Al5PtNi2 (space group I4/mmm) / PBEsol+DMFT / largest lasting moment of a d shell in the paramagnet 0.026 μB / largest instantaneous moment of a d shell 0.933 μB / mass enhancement of the quasiparticles 1.058
La2RhPt3Si4 (space group P-4m2) / PET-OMAD-S (machine-learned potential) / lowest optical phonon at the zone centre (negative if imaginary) 72.64 cm⁻¹
intermetallic Ru4NiAl5 (space group C2/m), using the Ru4NiSi5 cell parameters / DFT-LDA / density of states within about 0.2 eV of the Fermi level 0.479 states/eV per atom
intermetallic NbW2Mo8 (space group C2/m) / HSE06 hybrid DFT / density of states within about 0.4 eV of the Fermi level 0.401 states/eV per atom
BaSr2Co3O6 (space group C2) / DFT-LDA / net magnetic moment 0.75 μB/atom
niobium vanadium antimonide (NbV2Sb) (space group Ama2) / PET-MAD-S 1.6 (machine-learned potential) (remark: without LO-TO splitting) / highest zone-center phonon frequency 263 cm-1
intermetallic Ti3Sn (space group Pm-3m), +1.6% biaxial strain parallel to (001) / HSE12s / calculated band gap 0.00 eV
tungsten titanium oxide (WTi3O8) (space group Immm), -1.2% biaxial strain parallel to (001) / r2SCAN meta-GGA / longest distance from W to its first shell of neighbours 1.978 Å / strain normal to the (001) plane 0.566 %